Bi4V2O11 (P2/c) / r2SCAN / avg. Bader charge (Bi) 2.02 e / avg. Bader charge (V) 2.26 e / avg. Bader charge (O) -1.14 e
TlGe2Se4 (Cm) / r2SCAN+rVV10 / avg. Bader charge (Tl) 0.60 e / avg. Bader charge (Ge) 0.93 e / avg. Bader charge (Se) -0.62 e
Bi2MgO5 (Cmcm) / r2SCAN / avg. Bader charge (Bi) 2.22 e / avg. Bader charge (Mg) 1.77 e / avg. Bader charge (O) -1.24 e
NaPu2F9 (Cc) / r2SCAN+U / avg. Bader charge (Na) 0.93 e / avg. Bader charge (Pu) 2.85 e / avg. Bader charge (F) -0.74 e
Mg4PdAl (I422) / r2SCAN / avg. Bader charge (Mg) 1.22 e / avg. Bader charge (Pd) -3.36 e / avg. Bader charge (Al) -1.52 e
NiRhP6 (C2/m) / r2SCAN / avg. Bader charge (Ni) 0.23 e / avg. Bader charge (Rh) 0.00 e / avg. Bader charge (P) -0.04 e
Ca8RhAg2 (C2/m) / r2SCAN / avg. Bader charge (Ca) 1.00 e / avg. Bader charge (Rh) -2.87 e / avg. Bader charge (Ag) -2.40 e
CsVO3 (Pbcm) / r2SCAN / avg. Bader charge (Cs) 0.90 e / avg. Bader charge (V) 2.23 e / avg. Bader charge (O) -1.04 e
Ba4GaNbO8 (P21/c) / r2SCAN / avg. Bader charge (Ba) 1.57 e / avg. Bader charge (Ga) 1.83 e / avg. Bader charge (Nb) 2.79 e / avg. Bader charge (O) -1.36 e
Sr3TiGe2O9 (P-3m1) / r2SCAN / avg. Bader charge (Sr) 1.62 e / avg. Bader charge (Ti) 2.33 e / avg. Bader charge (Ge) 2.56 e / avg. Bader charge (O) -1.37 e
Li2SrSnO4 (I-42m) / r2SCAN / avg. Bader charge (Li) 0.89 e / avg. Bader charge (Sr) 1.60 e / avg. Bader charge (Sn) 2.33 e / avg. Bader charge (O) -1.43 e
Yb4Mn2Sn5 (C2/m) / r2SCAN / avg. Bader charge (Yb) 1.34 e / avg. Bader charge (Mn) 0.31 e / avg. Bader charge (Sn) -1.19 e
NbV2Co9 (P4/mmm) / r2SCAN / avg. Bader charge (Nb) 1.21 e / avg. Bader charge (V) 1.09 e / avg. Bader charge (Co) -0.38 e
Fr3NaCl4 (Amm2) / r2SCAN+rVV10 / avg. Bader charge (Fr) 0.86 e / avg. Bader charge (Na) 0.88 e / avg. Bader charge (Cl) -0.86 e
Zr2AlSi3 (Amm2) / r2SCAN / avg. Bader charge (Zr) 1.33 e / avg. Bader charge (Al) 0.83 e / avg. Bader charge (Si) -1.16 e
Mn5Ge3B (P63/mcm) / r2SCAN / avg. Bader charge (Mn) 0.54 e / avg. Bader charge (Ge) -0.64 e / avg. Bader charge (B) -0.81 e
Zr2Cr4Ge3C3 (C2/c) / r2SCAN / avg. Bader charge (Zr) 1.74 e / avg. Bader charge (Cr) 1.03 e / avg. Bader charge (Ge) -0.80 e / avg. Bader charge (C) -1.73 e
Rh2IrZn8 (Immm) / r2SCAN / avg. Bader charge (Rh) -0.77 e / avg. Bader charge (Ir) -1.11 e / avg. Bader charge (Zn) 0.33 e
Li2BaSiSe4 (I-42m) / r2SCAN+rVV10 / avg. Bader charge (Li) 0.89 e / avg. Bader charge (Ba) 1.47 e / avg. Bader charge (Si) 2.28 e / avg. Bader charge (Se) -1.38 e
K5Eu2Si4O13F (P21/m) / r2SCAN / avg. Bader charge (K) 0.86 e / avg. Bader charge (Eu) 2.17 e / avg. Bader charge (Si) 3.31 e / avg. Bader charge (O) -1.62 e / avg. Bader charge (F) -0.85 e
TiTaMo (C2/m) / r2SCAN / avg. Bader charge (Ti) 1.08 e / avg. Bader charge (Ta) -0.07 e / avg. Bader charge (Mo) -1.02 e
KSb (P212121) / r2SCAN+rVV10 / avg. Bader charge (K) 0.76 e / avg. Bader charge (Sb) -0.76 e
ScCuGa2 (Pnma) / r2SCAN / avg. Bader charge (Sc) 1.52 e / avg. Bader charge (Cu) -0.50 e / avg. Bader charge (Ga) -0.51 e
La3PtAu3 (C2/m) / r2SCAN / avg. Bader charge (La) 1.57 e / avg. Bader charge (Pt) -1.12 e / avg. Bader charge (Au) -1.19 e
CdAsO2F (P21/m) / r2SCAN / avg. Bader charge (Cd) 1.42 e / avg. Bader charge (As) 1.80 e / avg. Bader charge (O) -1.22 e / avg. Bader charge (F) -0.78 e
Fe3Te3O9(TeO3) (P21/c) / r2SCAN+U / avg. Bader charge (Fe) 1.81 e / avg. Bader charge (Te) 2.40 e / avg. Bader charge (O) -1.25 e
C2H6Se2 (Fdd2) / r2SCAN+rVV10 / avg. Bader charge (C) -0.23 e / avg. Bader charge (H) 0.06 e / avg. Bader charge (Se) 0.05 e
V3MnRu4 (Pmmm) / r2SCAN / avg. Bader charge (V) 1.14 e / avg. Bader charge (Mn) 0.66 e / avg. Bader charge (Ru) -1.02 e
Hf2PTe (P63/mmc) / r2SCAN / avg. Bader charge (Hf) 1.60 e / avg. Bader charge (P) -2.02 e / avg. Bader charge (Te) -1.18 e
NpH2Br (R-3m) / r2SCAN+rVV10 / avg. Bader charge (Np) 1.84 e / avg. Bader charge (H) -0.60 e / avg. Bader charge (Br) -0.63 e
AgTeBr4 (Cccm) / r2SCAN+rVV10 / avg. Bader charge (Ag) 0.52 e / avg. Bader charge (Te) 1.03 e / avg. Bader charge (Br) -0.39 e
Pd2PtCd (Cmmm) / r2SCAN / avg. Bader charge (Pd) -0.12 e / avg. Bader charge (Pt) -0.31 e / avg. Bader charge (Cd) 0.56 e